First-principles data

Calculations on CH₃CH₂CH₂C/Ru(0001) with optB88-vdW//rev-vdW-DF2 (remark: the same calculation in rev-vdW-DF2 missed its lab check) yield a ΔEf [CH₄(g)/H₂(g) reference] of 1.90 eV.
Calculations on F interstitial in amorphous InGaZnO₄ (cooling rate 270 K/ps) (averaged across sites, EF at the CBM, relative to half the F₂ energy) with HISS (remark: a learned potential made the glass; not checked against measurements) yield a defect formation energy, q = -1 of -3.89 eV.
Calculations on Mo(PF₂)/Mo(110) with r²SCAN+rVV10//rev-vdW-DF2 (remark: the same calculation in rev-vdW-DF2 missed its lab check; some starts fell apart, so it may be short-lived) yield a formation energy referenced to solid Mo and gas-phase HF, PH₃ and H₂ of -1.62 eV.
Calculations on Rh(CH₃)(PF₃)₂/Rh(211) with RPBE//rev-vdW-DF2 (remark: the same calculation in rev-vdW-DF2 missed its lab check; some starts fell apart, so it may be short-lived) yield an energy of formation from Rh(s), CH₄(g), HF(g), PH₃(g) and H₂(g) of -2.45 eV.